{"compound": "Tl3ErBi2S6", "space_group": "C2/m", "method": "r2SCAN+rVV10", "electron effective mass m* [mₑ]": 0.29}
{"compound": "Tl3Bi2ScS6", "space_group": "C2/m", "method": "r2SCAN+rVV10", "electron effective mass m* [mₑ]": 0.30}
{"compound": "Rb2MoSe4", "space_group": "Pnma", "method": "r2SCAN+rVV10", "electron effective mass m* [mₑ]": 0.98}
{"compound": "GaMo4Te4Se4", "space_group": "F-43m", "method": "r²SCAN", "electron effective mass m* [mₑ]": 16.00}
{"compound": "Hf3TeCl7", "space_group": "Cm", "method": "r2SCAN+rVV10", "electron effective mass m* [mₑ]": 2.40}
{"compound": "HfTaMoO6", "space_group": "P-31c", "method": "r2SCAN+U", "electron effective mass m* [mₑ]": 1.30}
{"compound": "CrVO3", "space_group": "P1", "method": "r2SCAN+U", "electron effective mass m* [mₑ]": 25.00}
{"compound": "Rb3LaF6", "space_group": "C2/m", "method": "r²SCAN", "electron effective mass m* [mₑ]": 0.57}
{"compound": "CoSb3", "space_group": "Im-3", "method": "r²SCAN", "electron effective mass m* [mₑ]": 0.54, "lab value": "electron mass 1.65 m_e (single crystal, n-type, approximate, from transport)"}
{"compound": "C3H6N4O3", "space_group": "C2/c", "method": "r2SCAN+rVV10", "electron effective mass m* [mₑ]": 6.00}
{"compound": "Pb2Cu3B4O11", "space_group": "P2/c", "method": "r²SCAN", "electron effective mass m* [mₑ]": 40.00}
{"compound": "cotunnite-type CaH2", "space_group": "Pnma", "method": "r²SCAN", "electron effective mass m* [mₑ]": 0.78}
{"compound": "Ba4TeSe3", "space_group": "Pmmm", "method": "r2SCAN+rVV10", "electron effective mass m* [mₑ]": 0.42}
{"compound": "CaBiCuS3", "space_group": "P2_1/m", "method": "r²SCAN", "electron effective mass m* [mₑ]": 0.67}
{"compound": "Cs2BeF4", "space_group": "Pnma", "method": "r²SCAN", "electron effective mass m* [mₑ]": 0.47}
{"compound": "Ba4Pd3O9", "space_group": "P1", "method": "r²SCAN", "electron effective mass m* [mₑ]": 6.90}